Crystal & Space group & Case & Functional & Remark & Result \\
\hline
α-cristobalite SiO$_2$(101) with 4.9 single Si-OH groups per nm² & - & reaction O-Si(OEt)3* + O3 → O-Si(OEt)2(OCHMe-OOOH)* (oxidant's insertion; following O-H* + Si(OEt)4 → O-Si(OEt)3* + EtOH; the grafted Si is bonded to one O of the surface), 1.63 nm² cell & HSE06-D3(BJ)//r2SCAN+rVV10 & not checked against measurements & adsorption energy before reaction (negative if bound) -0.24 eV; overall reaction energy, from the separated reactants to the product -2.54 eV \\
a-InGaZnO (In:Ga:Zn = 2:3:1) & - & Zn atom (neighbours O at 1.91, 1.95, 2.10, 2.11 and 2.45 Å; nearest metal Ga at 2.93 Å; 3.05 Å from the defect) at interstitial H (charge +1; as a hydroxyl; nearest metals Ga at 2.5 Å, In at 2.7 Å, In at 2.9 Å, Zn at 3.1 Å and Ga at 3.1 Å) & LAK on r2SCAN geometries & such values missed their lab check; a learned potential made the glass & ⁶⁷Zn C_Q -25.3 MHz; quadrupole asymmetry parameter η 0.68 \\
TaC & Fm$\bar{3}$m & - & r2SCAN & not checked against measurements & bulk Sharvin conductance per unit area in the [1$\bar{2}$1] direction at 300 K 1.11 ×10¹⁵ S/m² \\
SiI$_2$CH$_3$* dissociation to SiICH$_3$* and I* on C54-phase TiSi$_2$(131) with mixed Si/Ti termination (indexed with a < b < c) & - & - & r2SCAN+rVV10//rev-vdW-DF2 & the same calculation in rev-vdW-DF2 missed its lab check & forward activation barrier from the adsorbed reactant 0.04 eV \\
pristine Al(110) after an uptake of 1.1 Cl atoms nm⁻² & - & recoil ejection of Cl from the surface, kick along the outward normal to the Cl atom, which has 1 Cl-Al bond to the surface and is outermost, 0.90 nm² cell at 0 K, one trajectory after a recoil of 4.867 eV & r2SCAN molecular dynamics & the fragment may still share charge with the slab where its flight was stopped & vertical rise Δz of Cl at 10.24 fs 0.51 Å; vertical rise Δz of Cl at 22.39 fs 1.04 Å; vertical rise Δz of Cl at 36.6 fs 1.58 Å; vertical rise Δz of Cl at 50.4 fs 2.02 Å; vertical rise Δz of Cl at 69.62 fs 2.55 Å; vertical rise Δz of Cl at 91.81 fs 3.09 Å \\
the reaction Al(CH3CH(CH2)CH3)3Cl* + Cu* → Al(CH3CH(CH2)CH3)2Cl* + Cu(CH3CH(CH2)CH3)* on Al/Cu-terminated η2-CuAl(001) (axes b < c < a) & - & - & RPBE//rev-vdW-DF2 & this method puts whole depositions too far uphill & reaction energy relative to isolated adsorbed species, without coadsorbate interactions -0.64 eV \\
the reaction Ir(C2H4)2(Cp)* → Ir(C2H4)(Cp)* + C2H4* on Ir(111) precovered with 1.2 (Cp) per nm² & - & 1.61 nm² cell & harmonic transition-state theory on RPBE//rev-vdW-DF2 & no saddle was found on the path; may be too fast, as any rise to the separated fragments isn't counted; the reactant is unbound in this method, so this means little & log10(k$_1$/s⁻¹), forward step, T = 200 °C -1.7; log10(k$_1$/s⁻¹), forward step, T = 300 °C 1.5; log10(k$_1$/s⁻¹), forward step, T = 400 °C 3.7 \\
ordered Mg$_{0.125}$Zn$_{0.875}$Se & F$\bar{4}$3m & point defect Er$_{Mg}$, an ordered alloy & HSE06 + a hydrogenic model with r2SCAN's band mass & the host's gap may be too narrow; this method missed its lab check; 4f levels left out & (0/+1) donor level above the valence band 2.47 eV; (0/+1) donor level below the conduction band 0.02 eV \\
Sn(CH$_3$)$_2$F$_2$ + HF → Sn(CH$_3$)F$_3$ + CH$_4$ (gas-phase protonolysis) & - & - & transition-state theory with Eckart tunneling on r2SCAN-D4//ωB97X-D3(BJ) & the same calculation in ωB97M-V missed its lab check on rates & log10 rate constant (cm3 molecule-1 s-1, 100 °C, high-P limit) -23.3; log10 rate constant (cm3 molecule-1 s-1, 200 °C, high-P limit) -21.1; log10 rate constant (cm3 molecule-1 s-1, 300 °C, high-P limit) -19.7; log10 rate constant (cm3 molecule-1 s-1, 400 °C, high-P limit) -18.7 \\
clean platinum (111) surface & - & ordered monolayer of the thiol C10H5F17S (R-SH → RS* + ½ H2, R = 1H,1H,2H,2H-perfluorodecyl) & optB88-vdW on rev-vdW-DF2 geometries & this kind of calculation missed its lab check & SAM packing density with the lowest energy per adsorbate (2.5 vs 3 vs 3.75) 2.50 molecules/nm² \\
monoclinic HfO2 & P21/c & Ti on Hf's site next to interstitial N, net spin 0 μB at charge +1 and 1 μB at charge 0, in a metastable form at charge +1 & r2SCAN + one-dimensional multiphonon theory with HSE06 coupling & one charge is never the lowest (negative U); the host also self-traps holes; depends on where the coupling is taken; such values missed their lab check badly, and real capture can be far faster & direct nonradiative multiphonon hole capture cross section at T = 300 K, initial charge state 0 1e-14 cm² \\
pristine Mo(110) & - & band of the antisymmetric C-H stretch of CH3 bonded to Al and Mo (one mode per cell) at the reacting site after the step AlHMe2 → AlMe2* + H*, 1.1 nm² cell & PBEsol & the product may have lower forms & avg. bond length (stretching bonds) 1.104 Å \\
the aqueous equilibrium [Hf(OH)2(H2O)6]²⁺ + C7H6O3 ⇌ [Hf(C7H4O3)(H2O)6]²⁺ + 2 H2O & - & ligand, in any protonation state: salicylate & r2SCAN-D4/SMD//B3LYP-D4 with no outer waters & not checked against measurements, and ωB97M-V/SMD's mean absolute error on binding constants is 9.3 log units & logarithm of the equilibrium constant (log_10 K) at 25 °C 3.9 \\
zinc on the hafnium site near the interface of a-HfO$_2$ on a-In$_3$GaZn$_2$O$_8$ & - & 0.9 Å into the amorphous HfO2 from interface 2, at a site bonded to 8 O & HSE06 & one site in one model; a metastable level; includes a wider rearrangement of the stack; involves a charge at which the stack's own anions bond to each other; not converged with the cell's size; this method missed its lab check & (+2/+1) charge transition level above the VBM of amorphous In$_3$GaZn$_2$O$_8$ 1.05 eV; E$_c$ − E(+2/+1), amorphous In$_3$GaZn$_2$O$_8$ 1.21 eV; (+2/+1) charge transition level above the VBM of amorphous HfO$_2$ 1.01 eV; E$_c$ − E(+2/+1), amorphous HfO$_2$ 4.55 eV \\
zinc blende GaN with Mg on 16.7% of the cation sites and Ge on 16.7% of the cation sites & - & stress-free, one quasi-random Ga32Mg8Ge8N48 cell & r2SCAN+rVV10 & - & average volume per cation 22.92 Å3 \\
Ga(CH$_3$)$_2$Cl + HCl → Ga(CH$_3$)Cl$_2$ + CH$_4$ (gas-phase protonolysis) & - & - & PBE0-D3(BJ)//ωB97X-D3(BJ) & the same calculation in ωB97M-V missed its lab check on activation energies & ΔH‡(298 K) relative to separated reactants on the singlet surface 24.7 kJ mol⁻¹ \\
amorphous In$_2$O$_3$ (a-In$_2$O$_3$) & - & O atom (bonded to 3 In; 3.17 Å from the defect) at an O vacancy holding two H (charge 0; as two H on metals; the missing O was bonded to 4 In; nearest metals In at 2.1 Å, In at 2.2 Å, In at 2.4 Å, In at 2.9 Å and In at 3.9 Å) & r2SCAN & not checked against measurements; a learned potential made the glass; with the core hole its sign may differ & O 1s binding energy shift in the initial-state approximation, relative to the O mean in the pristine film -0.53 eV; O 1s binding energy shift without final-state effects, relative to the same atom in the absence of the defect 0.16 eV \\
amorphous tin zinc oxide (Sn:Zn = 1:1 in atomic ratio) with interstitial hydrogen & - & mean over sites & r2SCAN + transition-state theory & a learned potential made the glass; not checked against measurements; in r2SCAN it would probably ionise first at some sites & log10 rate constant (s⁻¹) at 100 °C for M–H → M′–H transfer over the lowest barrier, q = -1 1.1; log10 rate constant (s⁻¹) at 250 °C for M–H → M′–H transfer over the lowest barrier, q = -1 4.5; log10 rate constant (s⁻¹) at 400 °C for M–H → M′–H transfer over the lowest barrier, q = -1 6.4 \\
aqueous cleavage of the Si-H bond of Si(OSiH3)(SiH3)2-H (a cluster model of silicon's native oxide) by acid hydrolysis with H3O⁺ & - & 3 further explicit waters, etchant at 1 mol/L, direct path with no adduct & DLPNO-CCSD(T)/CBS//B3LYP-D4 plus ωB97M-V/SMD solvation & this method missed its lab check; a structure keeps a stray imaginary mode; probably too high, as the hydronium must stay beside the bond & free energy barrier measured from the isolated reactants at 25 °C for forming Si–O and breaking Si–H with 3 H transfers 140.6 kJ mol⁻¹ \\
ZnO(0001) (wurtzite, hydroxylated, 5.6 bridging OH/nm²) & - & surface Zn atom (bonded to 3 O, and to F of the adsorbate; 1.4 Å below the adsorbate-free surface's top heavy atom; one of 2 alike) beside reacted NF3 (split into NO (with O from the slab, on O) and 3 × F (on Zn)), coverage 0.92 per nm² & r2SCAN ΔSCF on r2SCAN+rVV10 geometries & its lab check passed, but had no case like this; the slab has an unscreened polarization field; the slab's own field lowers the top's lines by roughly 0.2 eV against the substrate's; other products may be lower & XPS chemical shift of Zn 2p3/2 from the substrate component 0.35 eV; initial-state Zn 2p3/2 chemical shift referenced to the substrate signal 0.07 eV \\
SiO$_2$/strained-Si$_{0.75}$Ge$_{0.25}$(001) (in-plane lattice constant of Si) & - & Si atom (bonded to 4 Si at 2.37 to 2.61 Å; 2.1 Å from the defect's centre; 6.6 Å into the Si0.75Ge0.25 from the interface) at a Ge vacancy (charge -2; 7.7 Å into the Si0.75Ge0.25 from the interface) in a stack & PBEsol ΔSCF on HSE06 geometries & atoms' shifts narrowly missed their lab check; one small model of the interface; the alloy is an ordered stand-in; the frozen core made Si's shifts 12% too large in test molecules & E$_B$(Si 2p) − ⟨E$_B$⟩(Si 2p inside defect-free Si$_{0.75}$Ge$_{0.25}$) -0.81 eV; initial-state contribution to the Si 2p core-level shift relative to the mean line position inside defect-free Si$_{0.75}$Ge$_{0.25}$ -0.68 eV; final-state shift ΔE$_{fin}$(Si 2p) relative to the defect-free Si$_{0.75}$Ge$_{0.25}$ interior mean -0.13 eV \\
Si & - & (Au$_{Si}$–Al$_{Si}$) defect complex, in its lowest form at each charge & DD-r2SCAN & the spin is unsure & relaxation volume ΔV$_{rel}$ of the 0 charge state 7.5 Å3; slope of the defect formation energy versus biaxial strain in the (001) plane (tensile positive) for charge state 0 -59 meV/%; strain derivative of the defect formation energy for uniaxial stress along [110] (tensile strain positive), charge state 0, minimum over defect orientations -64 meV/%; strain derivative of the defect formation energy for uniaxial stress along [110] (tensile strain positive), charge state 0, maximum over defect orientations 9 meV/% \\
non-crystalline Ta$_3$N$_5$ & - & reaction Ta-N + CH3OH → Ta-OCH3 + H-N of one molecule with one Ta-N bond, at one 2.11 Å bond picked for a low transition state, with the attacked Ta bonded to 6 N, and the leaving N to 4 Ta at angles of 95°, 119° and 148° to the bond & r2SCAN+rVV10 & not checked against measurements; a learned potential made the glass; other bonds change too; the search is unsure in glasses with a metal & energy of the unreacted molecule adjacent to the bond vs. the isolated molecule and guest-free glass 0.54 eV \\
amorphous gallium-zinc oxide (1:2 Ga:Zn) & - & O atom (bonded to 1 Ga and 2 Zn; 2.67 Å from the defect) at an O vacancy (charge +2; the missing O was bonded to 1 Ga and 3 Zn; nearest metals Ga at 2.1 Å, Zn at 2.3 Å, Zn at 2.4 Å, Zn at 2.5 Å and Zn at 3.2 Å) & r2SCAN & such values missed their lab check; a learned potential made the glass & ¹⁷O quadrupole coupling constant (C_Q) 3.04 MHz; quadrupole asymmetry parameter η 0.66 \\